Simulation summary

Y4Pd3Ge (Pmm2), neutral Y vacancy (next to 1 Ge and 6 Pd), 32-atom cell, from the pure elements
functional: r2SCAN+D3(BJ)
formation energy: 3.15 eV

CoSc<sub>6</sub>Te<sub>2</sub> (P-62m, hexagonal), neutral Co self-interstitial (Co<sub>i</sub>), 27-site supercell, all Δμ = 0 relative to the elemental phases
functional: LDA
remark: doubtful: it includes the strain energy of another functional's geometry
formation energy: -0.14 eV

Sr3Pt7Au2 (C2/m), neutral Pt-on-Au antisite, 36-atom cell, from the pure elements
functional: vdW-DF3-opt1
remark: doubtful: it includes the strain energy of another functional's geometry
formation energy: 0.01 eV

Ga<sub>2</sub>InSc<sub>3</sub>N<sub>6</sub> (Amm2, orthorhombic), neutral Sc vacancy (V<sub>Sc</sub>) (site 1 of 3), 24-site supercell, all Δμ = 0 relative to the elemental phases
functional: OFR2
remark: doubtful: it includes the strain energy of another functional's geometry
formation energy: 8.98 eV

BiCuPd<sub>6</sub> (P4/mmm, tetragonal), neutral Cu on the Pd site (Cu<sub>Pd</sub>) (next to 2 Bi, 2 Cu and 8 Pd), 32-site supercell, all Δμ = 0 relative to the elemental phases
functional: r²SCAN
formation energy: 0.10 eV

ScLa<sub>3</sub>O<sub>6</sub> (R-3, rhombohedral), neutral Sc vacancy (V<sub>Sc</sub>) (site 1 of 2), 40-site supercell, all Δμ = 0 relative to the elemental phases
functional: SOGGA
remark: doubtful: it includes the strain energy of another functional's geometry
formation energy: 13.08 eV

Zn<sub>4</sub>Ag<sub>8</sub>La (C2/m, monoclinic), neutral Ag on the Zn site (Ag<sub>Zn</sub>), 26-site supercell, all Δμ = 0 relative to the elemental phases
functional: r²SCAN
formation energy: 0.27 eV

Ni<sub>9</sub>Fe<sub>2</sub>Ta (P4/mmm, tetragonal), neutral Ta on the Fe site (Ta<sub>Fe</sub>), 48-site supercell, all Δμ = 0 relative to the elemental phases
functional: r²SCAN
formation energy: -0.47 eV

InZn<sub>2</sub>Ca<sub>2</sub> (P4/mbm, tetragonal), neutral interstitial O (O<sub>i</sub>), 30-site supercell, all Δμ = 0 relative to the elemental phases
functional: r2SCAN+D4
remark: doubtful: a label or description may not fit the structure that was computed
formation energy: -3.79 eV

Cs2PtP2 (Cmcm), neutral P vacancy, 30-atom cell, from the pure elements
functional: r²SCAN
remark: doubtful: a missing or small moment may come from starting with too little spin, or none
formation energy: 1.95 eV

Ga<sub>6</sub>InN<sub>7</sub> (R3, rhombohedral), neutral N self-interstitial (N<sub>i</sub>), 28-site supercell, all Δμ = 0 relative to the elemental phases
functional: WC
remark: doubtful: it includes the strain energy of another functional's geometry
formation energy: 4.75 eV

Cu<sub>2</sub>BaSi (Pmmn, orthorhombic), neutral Cu self-interstitial (Cu<sub>i</sub>), 32-site supercell, all Δμ = 0 relative to the elemental phases
functional: GGA-PBEsol
formation energy: 1.35 eV

HgNa<sub>2</sub>Br<sub>4</sub> (Cmmm, orthorhombic), neutral Hg on the Na site (Hg<sub>Na</sub>), 28-site supercell, all Δμ = 0 relative to the elemental phases
functional: r²SCAN
formation energy: 3.70 eV

Na3AlF6 (P21/c), neutral F vacancy (site 1 of 3), 40-atom cell, from the pure elements
functional: r²SCAN
formation energy: 7.09 eV

ZnMgO<sub>2</sub> (P-42<sub>1</sub>m, tetragonal), neutral Zn on the Mg site (Zn<sub>Mg</sub>) (site 2 of 2), 32-site supercell, all Δμ = 0 relative to the elemental phases
functional: HSE06
formation energy: 2.25 eV

Rh<sub>6</sub>IrSc (Fm-3m, cubic), neutral Ir on the Rh site (Ir<sub>Rh</sub>), 32-site supercell, all Δμ = 0 relative to the elemental phases
functional: OFR2
remark: doubtful: it includes the strain energy of another functional's geometry
formation energy: -0.06 eV